DFT results

## BaC2O4·H2O in C2/m
GW (G0W0 from r²SCAN) results
calculated Eg (direct): 6.91 eV
quasi-particle pole strength at the valence band top: 0.81
QP weight at the CBM: 0.83
calculated Eg^SOC: 6.71 eV
calculated direct band gap with SOC: 6.91 eV

## rhombohedral NdLaN₂ in R-3m
hybrid DFT (HSE06) results
remark: 4f levels left out
calculated Eg (direct): 0.77 eV

## hurlbutite (CaBe₂P₂O₈)
DFT (r2SCAN) results
calculated Eg (direct): 6.68 eV

## monoclinic Ag₂Ca₃F₈ in P2/m
hybrid DFT (HSE06) results
calculated Eg (direct): 4.20 eV
calculated Eg^SOC: 4.00 eV